Calculated properties

[HSE06] MnRuAuAl (F-43m): volume = 14.7 Å³ per atom
[PET-OMAD-S+D3(BJ) (machine-learned potential)] H3SBr (No. 160): volume = 14.4 Å³ per atom
[HSE06] MoGeC2 (No. 156): volume = 12.2 Å³ per atom
[r2SCAN+SOC] Sc2YGaN4 (No. 12): volume = 11.8 Å³ per atom